DFT results

Y2Co2Zn15 [R-3m]; r²SCAN; 4d-projected electron count per Y site in the occupied bands 2.9; E_F-referenced center of mass of the occupied Y 4d partial DOS -2.07 eV; 3d-projected electron count per Co site in the occupied bands 8.0; E_F-referenced center of mass of the occupied Co 3d partial DOS -2.01 eV; 3d-projected electron count per Zn site in the occupied bands 10; E_F-referenced center of mass of the occupied Zn 3d partial DOS -7.70 eV
C12H15ClN2O2S [P-1, no. 2]; r2SCAN+rVV10; 2p-projected electron count per C site in the occupied bands 2.7; DOS-weighted average of E − E_VBM over occupied C 2p states -4.77 eV; 1s-projected electron count per H site in the occupied bands 0.7; DOS-weighted average of E − E_VBM over occupied H 1s states -5.50 eV; 2p-projected electron count per O site in the occupied bands 4.7; DOS-weighted average of E − E_VBM over occupied O 2p states -2.26 eV
Rh2BiSb [P-6m2, no. 187]; r²SCAN; plasma energy ħω_p 6.22 eV; root-mean-square Fermi velocity 7.61 ×10⁵ m/s; figure of merit ρ_0λ 10.1 ×10⁻¹⁶ Ω m²; plasma frequency along the direction where it is lowest 5.38 eV; Drude plasma energy (maximum over directions) 6.61 eV; ρλ product along the best axis 8.85 ×10⁻¹⁶ Ω m²
Li2Ag3OsO6 [C2/m, no. 12]; r²SCAN; energy offset ΔE to the next same-spin valence band 0.41 eV